First-principles data

rhombohedral Na2GeTeO6 (R3)
functional: derived from HSE06, and from the study of self-trapping (r2SCAN, with the carrier's self-interaction removed), with any spin-orbit correction
calculated separation of the self-trapped hole level from the CBM (any SOC correction included in the gap): 2.20 eV

orthorhombic InAl2N3 (Cmc21)
functional: LDA
calculated min. direct gap: 2.44 eV

cubic TcRhAl2 (Fm-3m)
functional: r²SCAN
crystal density: 7.81 g cm⁻³
signed distance to the hull of all other phases (positive above): 121 meV per atom
cohesive energy (E_coh): 5.43 eV/atom
electronic density of states at the Fermi level N(E_F): 0.91 per eV per atom

orthorhombic Ho8Cr7O28(PO4) (I222)
functional: r2SCAN+U
G: 55 GPa
Young's modulus: 147 GPa

tetragonal YAu2Si2 (I4/mmm)
functional: r²SCAN
average energy of a set of vacancies: 0.66 eV

rhombohedral Na2Pt3Ga (R-3m)
functional: r²SCAN
atomic volume: 17.4 Å^3/atom

B20 RuGe (P213)
functional: r²SCAN
ε_elec from r2SCAN: 42.95

full-Heusler Sr2AuBi, start: r²SCAN
functional: G₀W₀@r2SCAN
G0W0-corrected r2SCAN minimum direct band gap: 0.84 eV
smallest vertical gap minus band gap by single-shot GW on r2SCAN orbitals: 0.00 eV

Cu2HgSiTe2S2 (C2)
functional: r2SCAN+rVV10
crystal density: 6.10 g cm⁻³
signed distance to the hull of all other phases (positive above): 71 meV per atom
cohesive energy (E_coh): 3.39 eV/atom

cubic FeCo4Al3 (Im-3m)
functional: r²SCAN
ΔH_f: -0.43 eV/atom

rhombohedral TlBS2 (R-3m)
functional: r2SCAN+rVV10
ΔH_f: -0.56 eV/atom

orthorhombic Ca2CdSb2 (Pnma)
functional: an optimally tuned hybrid (PBE-based)
tuned short-range exact-exchange admixture: 29.4 %
spread of the Wannier function used for tuning: 4.27 Å²

monoclinic Y2(CN2)3 (C2/m)
functional: HSE06
calculated bandgap: 3.56 eV

tetragonal Cu4Hg8PtGa3S16 (I-4)
functional: r²SCAN
crystal density: 6.54 g cm⁻³
signed distance to the hull of all other phases (positive above): 70 meV per atom
cohesive energy (E_coh): 2.90 eV/atom

monoclinic ordered Sb2Te2.5S0.5 (Cm)
functional: HSE06
calculated bandgap: 0.36 eV

tetragonal Ga2TeS2 (I41md)
functional: r²SCAN
ε_elec from r2SCAN: 5.83

orthorhombic Mn3B (Cmcm)
functional: r²SCAN
crystal density: 6.77 g cm⁻³
signed distance to the hull of all other phases (positive above): 18 meV per atom
cohesive energy (E_coh): 4.19 eV/atom
electronic density of states at the Fermi level N(E_F): 0.23 per eV per atom

Lu17Al6MoO36 (P1)
functional: r²SCAN
G: 79 GPa
Young's modulus: 207 GPa

MgAl10O16 (R3m), (10-11) surface
functional: r²SCAN
remark: may be polar
surface energy: 1.75 J m-2

rhombohedral CaCu2Al (R-3m), (10-11) face
functional: r²SCAN
electron work function: 2.66 eV

orthorhombic ZrZn2Ge2 (Cmcm), (010) face
functional: RPBE
remark: on (010), next to Zn
dissociative adsorption barrier of gas-phase CO2 (RPBE): 1.241 eV
RPBE energy of the CO2 dissociation transition state relative to the gas-phase molecule and clean surface: 1.24 eV
RPBE energy of CO2 fragments coadsorbed on neighboring sites: 0.95 eV

trigonal CaSnTeO6 (P312)
functional: HSE06
calculated bandgap: 4.69 eV

monoclinic Ba5YO6 (C2/m)
functional: r²SCAN
B_0: 82 GPa

orthorhombic TiNi6Zn (Cmmm)
functional: r²SCAN
crystal density: 8.58 g cm⁻³
signed distance to the hull of all other phases (positive above): 85 meV per atom
cohesive energy (E_coh): 4.47 eV/atom
electronic density of states at the Fermi level N(E_F): 0.98 per eV per atom